Calculated properties

cubic Ru (Fm3̄m), (111)[112̄] shear superimposed on a constant hydrostatic tensile stress of 2 GPa, other stress components relaxed, stress and strain relative to the hydrostatic state by r²SCAN -> relative volume change at 1.4% shear strain 0.0 %, relative volume change at 3.5% shear strain 0.0 %, relative volume change at 7% shear strain 0.2 %
otherwise clean GaAs(001)-c(4×4)α, reaction C2H5* → C2H5(g) (desorption of a radical) at a surface Ga atom, a neighbouring As bears nothing, the dimer is the middle one of its block, 1.28 nm² cell by HSE06-D3(BJ)//r²SCAN+rVV10 (remark: not checked against measurements; its electronic state is in doubt) -> energy change on desorption 1.68 eV
triclinic ordered GeSe₀.₂₅S₀.₇₅ (P1̄), Er atom occupying a Ge lattice site, ordered alloy, 3-fold S-coordinated 2i site, mean neighbor distance 2.44 Å, growth limit where the defect forms most readily, μ − μ(element) = -5.03 eV for Er and 0 eV for Ge by r²SCAN+rVV10 with HSE06 band edges (remark: the guest's 4f shell is frozen; not checked against measurements) -> formation energy in the +1 charge state with the Fermi level at the valence band maximum 0.45 eV, ΔH_f (E_F = E_VBM + E_g/2) 1.26 eV
transition state for gas-phase ligand exchange between WH₂(O)F₂ and BH₃ to give WH₃(O)F and BH₂F, singlet PES, step 2/2 by ωB97X-D3(BJ) -> B-F bond distance (bond that forms during the reaction) 1.50 Å, Mayer bond index of the B-F bond that the reaction creates 0.70
cubic O₃Sc₂ (Ia3̄), complex of an Al atom occupying a Sc lattice site and a Sc vacancy defect, charge 0, C1 symmetry, local vibrational mode: the 2nd highest of 2 found about its light atoms, mostly of atoms other than the defect's Al and O by r²SCAN (remark: may lie within the host's longitudinal optical band) -> fractional contribution to the kinetic energy of the mode from one oxygen atom located 1.81 Å from the defect aluminum 0.21, kinetic energy distribution (KED) fraction for one oxygen atom in the vicinity of the defect 0.07, kinetic energy distribution (KED) fraction for the Al atom in the defect 0.07, fractional contribution to the kinetic energy of the mode from one oxygen atom located 1.82 Å from the defect aluminum 0.04, fractional contribution to the kinetic energy of the mode from one oxygen atom located 2.04 Å from the defect aluminum 0.03
[Sc(H₃SiO₄)(OH)(H₂O)₄]⁺(aq), octahedral, singlet, ligand bound by 1 O, protonated at O ×3; ligand, in any protonation state: silicate by B3LYP-D4/C-PCM with no outer waters (remark: a structure keeps a stray imaginary mode) -> O–H distance for the bond involving the most positive hydrogen atom 0.971 Å, zero-point energy correction 409.8 kJ mol⁻¹, CN(Sc) 6
Ga-on-Si substitution near the Si₃N₄/polar Al₀.₂₅Ga₀.₇₅N interfaces, 2.8 Å into the amorphous Si3N4 from interface 2, the N face, (000-1), of Al0.25Ga0.75N against Si3N4, at a site bonded to 4 N by HISS (remark: one site in one model; shallow levels aren't counted) -> stable defect charge at E_F − E_V = 0, with E_V that of Al₀.₂₅Ga₀.₇₅N 1 e, q (E_F at Al₀.₂₅Ga₀.₇₅N CBM) -1 e
MgO, complex of a Ga atom occupying a Mg lattice site and a Sc atom occupying a Mg lattice site, charge -1, spin 1/2, about C2v symmetry, nucleus: O with 5 Mg at 2.07 to 2.12 Å and 1 Sc at 2.32 Å, 2.32 Å from the atom with the most spin, mean of 2 alike by HSE06 -> isotropic ¹⁷O HFCC 1.10 MHz, ¹⁷O anisotropic HFCC A_aniso (A∥ = A_iso + 2A_aniso) -0.83 MHz, electric quadrupole interaction constant eQV_zz/h of O-17 0.36 MHz, asymmetry parameter of the electric-field-gradient (EFG) tensor 0.04, Voronoi spin population of the atom 0.010 electrons
α-cristobalite SiO2(101) with 4.9 single silanols per nm², band of the Sn-O stretch of OH bonded to Sn (one mode per cell) at the reacting site after the step Sn-O-H* + HfCl4 → Sn-O-HfCl3* + HCl (earlier: SnCl4 binds at O-H and loses Cl as HCl, then H2O replaces the grafted group's Cl with OH, releasing HCl (three times)), 1.6 nm² cell by r²SCAN+rVV10 (remark: not checked against measurements; the product may have lower forms) -> infrared intensity I_⊥ (per cell, field perpendicular to the surface plane) 2.3 km/mol
a-In–Ga–Zn–O with cation ratio In:Ga:Zn = 2:1:2, O atom (neighbours Zn at 1.94 Å (which has 4 O), Zn at 1.95 Å (5 O), Zn at 1.96 Å (4 O), Zn at 2.02 Å (4 O)), pristine structure from quench run 5, 1 eV line broadening, absolute energy scale set by the measured peak of ZnO by r²SCAN with half a core hole (remark: such values missed their lab check; a learned potential made the glass) -> O K-edge XANES onset energy at σ = 0.25 Mb 532.62 eV, center of gravity of the O K-edge absorption from 528 to 548 eV 538.99 eV, O K-edge XANES peak energy (peak 1 of 3) 535.8 eV, energy of the 2nd of 3 peaks in the O K-edge XANES 538.0 eV, O K-edge XANES peak position (peak 3 of 3) 542.6 eV
SiMe3Cl adsorbed on bare amorphous Al2O3, non-dissociative adsorption, θ = 0.90 nm⁻² by r²SCAN+rVV10 (remark: not checked against measurements; one small patch, and a learned potential made the glass; at best metastable, as a reacted form is lower in r2SCAN+rVV10) -> binding energy to the surface (negative if bound) -0.92 eV
amorphous indium-gallium oxide (2:1 In:Ga), Ga atom (with a share of the trapped electrons; neighbours O at 1.93, 1.93, 2.01 and 2.05 Å; nearest metal In at 2.86 Å; 1.86 Å from the defect) at an O vacancy (charge 0; the missing O was bonded to 1 In and 2 Ga; nearest metals In at 1.5 Å, Ga at 1.9 Å, In at 3.2 Å, Ga at 3.2 Å and Ga at 3.4 Å) by LAK ΔSCF on r²SCAN geometries (remark: not checked against measurements; a learned potential made the glass; includes a lasting rearrangement of the glass) -> E_B(Ga 2p) − ⟨E_B(Ga 2p, defect-free film)⟩ -0.46 eV
bare TiN(100), C atom (in C12H29N3Ta; bonded to N and 3 C) of the adsorbed product of the step Ta(NtBu)(NEt2)3 → Ta(NtBu)(NEt2)2* + NEt2*, coverage 0.86 per nm² by r²SCAN ΔSCF on r²SCAN+rVV10 geometries (remark: its lab check passed, but had no case like this; the product may have lower forms; the hole is probably overscreened in this small cell) -> binding energy of the C 1s photoemission line (zero at the Fermi level, calibrated using one measured line) 287.12 eV
gaseous Al(SiH3)2, name: bis(silyl)aluminium by binary-encounter-Bethe (BEB) theory on Hartree-Fock orbitals with an ωB97M-V threshold (remark: this method missed its lab check) -> total electron-impact ionization cross section at the peak 13.2 Å²
pristine Co(0001) surface, reaction NMe2* → MeN=CH2* + H* (ligand's decomposition on a metal; following HNMe2 → NMe2* + H), 0.84 nm² surface cell by RPBE//r²SCAN+rVV10 -> activation energy E_a 0.83 eV, E_a,rev 0.63 eV
amorphous Ga-Zn oxide (Ga:Zn = 2:1), O atom (bonded to 2 Ga and 1 Zn; 2.78 Å from the defect) at interstitial H (charge -1; as a hydroxyl; nearest metals Ga at 2.3 Å, Zn at 2.4 Å, Ga at 2.5 Å, Ga at 2.5 Å and Zn at 2.7 Å) by r²SCAN (remark: not checked against measurements; a learned potential made the glass; metals trap two of the electrons; includes a lasting rearrangement of the glass; without the cell's charged background, about 0.2 eV higher per unit of positive charge; with the core hole its sign may differ) -> initial-state ΔBE(O 1s) vs. the O mean in the defect-free film 0.10 eV, change in the atom's initial-state O 1s binding energy on introducing the defect 0.32 eV
cubic Al₃Sc (Pm3̄m), L1₂, sheared along [110] on (001), normal and other shear stresses relaxed by r²SCAN (remark: past the first instability in r2SCAN) -> strain normal to the shear plane at 24.5% shear strain 7.1 %, strain normal to the shear plane at 28% shear strain 8.6 %, strain normal to the shear plane at 31.5% shear strain 10.3 %, strain normal to the shear plane at 35% shear strain 12.2 %
the aqueous cleavage of the Si-N bond of SiF3-N(SiH3)2 (a cluster model of silicon nitride) by acid hydrolysis with H3O⁺, 2 further explicit waters, etchant at 1 mol/L, associative path by ωB97M-V/C-PCM//B3LYP-D4 (remark: this method missed its lab check) -> reactant-complex free energy at 25 °C, referenced to the free reactants 42.1 kJ mol⁻¹, first transition-state free energy referenced to the reactants at infinite separation (silicon–oxygen bond formation, 25 °C) 73.6 kJ mol⁻¹, ΔG of the first intermediate (adduct) vs. separated reactants at 25 °C 78.2 kJ mol⁻¹, Gibbs free energy change from the isolated reactants to the second transition state (hydrogen transfer) at 25 °C 82.4 kJ mol⁻¹, Gibbs free energy of the second intermediate (adduct) relative to the separated reactants at 25 °C 39.4 kJ mol⁻¹, Gibbs free energy change for forming the third intermediate (adduct) from the isolated reactants at 25 °C 45.7 kJ mol⁻¹
polar orthorhombic HfO₂ (Pca2₁), complex of a Si atom occupying a Hf lattice site and an O vacancy defect, charge -3, spin 1/2, on the O site with 3 Hf at a mean 2.10 Å, about C1 symmetry, nucleus: Hf with 6 O at 2.03 to 2.23 Å, 3.14 Å from the atom with the most spin by r²SCAN on HSE06 geometries (remark: the electron may be partly the host's own) -> Voronoi spin population of the atom 0.238 electrons
glassy As₂Se₃, one H2 molecule, at the transition state in the bottleneck of one simulation cell, centered 2.39 Å from the nearest atom of the unperturbed glass, shortest contact H···Se 2.46 Å by r²SCAN+rVV10 (remark: a learned potential made the glass; a lower path may be missing; the top is approximate, as no saddle converged) -> highest harmonic frequency of the guest (host atoms fixed) 4260 cm-1, 2nd highest harmonic frequency of the guest (host atoms fixed) 550 cm-1, rigid-host harmonic frequency ω of guest mode 3 (in descending order of frequency) 480 cm-1, 4th highest harmonic frequency of the guest (host atoms fixed) 310 cm-1, 5th highest harmonic frequency of the guest (host atoms fixed) 240 cm-1
a-GaSnZnO_x (Ga:Sn:Zn = 1:2:4) by DD-PBE0 (remark: a learned potential made the glass; not checked against measurements) -> ion-clamped dielectric constant 3.63
GaN, complex of an As atom occupying a N lattice site and a P atom occupying a N lattice site, charge 0, C1 symmetry, local vibrational mode: the highest of 3, mainly a stretch of Ga-P, in a phonon gap by PBEsol at r²SCAN's lattice (remark: its lab check passed, but had no case like this) -> harmonic vibrational wavenumber 479 cm-1
amorphous indium-zinc oxide (1:5 In:Zn), Zn atom (bonded to 4 O; 3.53 Å from the defect) at an O vacancy holding two H (charge 0; as two H on metals; the missing O was bonded to 2 In and 2 Zn; nearest metals Zn at 2.1 Å, Zn at 2.1 Å, In at 2.2 Å, In at 2.8 Å and Zn at 3.2 Å) by HSE06 on r²SCAN geometries (remark: such values missed their lab check; a learned potential made the glass) -> ⁶⁷Zn C_Q 8.7 MHz
cubic AlP (F4̄3m), under uniaxial tension along [111], all other stress components relaxed by r²SCAN -> separation of the aluminum–phosphorus neighbours most extended by the load at 12.5% applied tensile strain 2.612 Å, separation of the aluminum–phosphorus neighbours most extended by the load at 15% applied tensile strain 2.688 Å, separation of the aluminum–phosphorus neighbours most extended by the load at 17.5% applied tensile strain 2.779 Å, separation of the aluminum–phosphorus neighbours most extended by the load at 20% applied tensile strain 2.884 Å
β-Si₃N₄(0001) with a mixed termination of 6.0 OH nm⁻² and 6.0 NH nm⁻², etch step (*N)2SiF2 + HF(g) + H2O(g) → (*N)SiF3 + *NH + H2O(g) (HF breaking the Si-N back bond, with H2O as the proton's relay; once the site has reacted with 1 HF; the site also has a dative bond to *NH2), 1.50 nm² surface cell by RPBE//r²SCAN+rVV10 (remark: not checked against measurements; other bonds change too; the surface is metastable, as it has a lower form) -> energy of reaction for the most favourable site examined, with reactants and products at infinite separation -1.78 eV
non-crystalline InGaZnO₄ carrying 6.9 OH per nm² of surface, Cl atom (in Cl3HOTa; bonded to Ta; accepting an H bond from O; one of 2 alike) of the adsorbed product of the step O-TaCl4* + H2O → O-TaCl3(OH)* + HCl (earlier: TaCl5 binds at O-H and loses Cl as HCl), areal coverage of 0.86 per square nanometer by HSE06 ΔSCF on r²SCAN+rVV10 geometries (remark: not checked against measurements; one small patch, and a learned potential made the glass; the surface is metastable, as it has a lower form; the product may have lower forms) -> Cl 2p3/2 BE shift from the 5-atom average of Cl bonded to Ta in gas-phase TaCl₅ -2.37 eV
polar orthorhombic (Pca21) HfO2 with S on 1.56% of the anion sites, stress-free, Hf32O63S cell, single domain, axis 1 the long one and 3 along the polarization as counted from fluorite by PBEsol (remark: not checked against measurements) -> stiffness tensor element c44 88 GPa, stiffness tensor element c55 92 GPa, stiffness tensor element c66 130 GPa
Zn₂SnO₄ (P₄₁₂₂) with W at 1.5×10²¹ cm⁻³ on 12.5% of Sn sites, periodic charge-neutral doping, pristine r2SCAN lattice constants, SOC not included by r²SCAN (remark: not checked against measurements; dopant states pin the Fermi level, so the carrier count is an estimate) -> magnetic moment per dopant atom 1.81 Bohr magnetons, magnetic moment of the tungsten atom 1.39 Bohr magnetons, magnetic moment on the neighbours of W 0.07 Bohr magnetons
4-layer stack of MoSi2N4 in AbBcBbA CaAbAaC AbBcBbA BcCaCcB stacking, site order: bottom to top, uppercase = anion by HSE06 on r²SCAN+rVV10 geometries (remark: not checked against measurements) -> electrostatic potential offset of layer 2 relative to layer 1 (averaged over each layer's atoms, layers labelled from the bottom) -119.0 mV, electrostatic potential offset of layer 3 relative to layer 2 (averaged over each layer's atoms, layers labelled from the bottom) 124.9 mV, electrostatic potential offset of layer 4 relative to layer 3 (averaged over each layer's atoms, layers labelled from the bottom) 122.1 mV
RuCp2 adsorbed on bare tetragonal W2N(001), of the β-Mo2N type, non-dissociative adsorption, θ = 0.68 nm⁻² by rev-vdW-DF2 (remark: partly dissociated, with a bond stretched by over 18%; the surface is metastable, as it has a lower form) -> shortest Ru(adsorbate)-W(surface) bond length 2.48 Å
InAl3As4 (P-43m), Sn on As's site, an ordered alloy by HSE06 (remark: not checked against measurements) -> charge-state transition level (0/1+) referenced to the VBM 0.27 eV, charge-state transition level (0/1+) under the CBM 1.88 eV, charge-state transition level (1-/0) referenced to the VBM 0.71 eV, charge-state transition level (1-/0) under the CBM 1.44 eV
reaction Si₃H₈* → SiH₃SiH₂* + SiH₃* on Co/Si-terminated CoSi(100) precovered with 3.4 CH₂CHCH₂ per nm², surface cell area 1.17 nm² by harmonic transition-state theory on r²SCAN+rVV10//rev-vdW-DF2 (remark: the same calculation in rev-vdW-DF2 missed its lab check on clean surfaces' barriers; the layer rearranges into a higher form than its reference, and a lower one may exist; it may split as it lands; the barrier may be far too high, as the path may not begin at the reactant's lowest pose; a lower path, on which other bonds change too, may exist; the slab's lower magnetic state isn't used) -> log10 of the rate constant of the forward reaction in s⁻¹ at 200 °C -15.0, log10 of the rate constant of the forward reaction in s⁻¹ at 300 °C -10.4, log10 of the rate constant of the forward reaction in s⁻¹ at 400 °C -7.1